First-principles data

rev-vdW-DF2 run on the reaction CH3OH* → CH3* + OH* on Ru(10-15) precovered with 1.8 (Cp) per nm², 1.69 nm² cell (remark: not checked against measurements) finished: energy of reaction with all species adsorbed separately = -1.68 eV
r2SCAN on HSE06 geometries run on cubic BN (No. 216), O_N-V_B associate, charge -1, spin 1/2, about Cs symmetry, nucleus: B with 4 N at 1.51 to 1.59 Å, 1.51 Å from the atom with the most spin (remark: in a test radical the isotropic part was over 25% off the all-electron value) finished: isotropic ¹¹B hyperfine coupling constant = -19.9 MHz, axial part b of the boron-11 hyperfine tensor (where A∥ = a + 2b) = 2.27 MHz